Calculated properties

formula & symmetry & theory & mean density of states in a window of roughly ±0.4 eV centred on E_F [states/eV per atom] \\
\hline
monoclinic PdNi2Ti2 & C2/m & AM05 & 0.903 \\
trigonal PbGe3Si8 & P3m1 & r2SCAN & 0.090 \\